Calculated properties

Calculations on a neutral H_{i} center in SrAuZnGa2 [I-4m2] (25 atoms per supercell, pure elements as reference) with GGA-PBEsol yield an energy of formation of 0.04 eV.
With GGA-PBEsol, we obtain for a (100)-oriented film of MoAlSb (thickness of about 9 Å, with substitution of the outermost Al by In) an average nearest-neighbor distance of 2.734 Å, a geometric thickness (center to center of the outermost atoms) of 7.997 Å and a nearest-neighbour separation between a substitutional atom and the host film of 2.926 Å.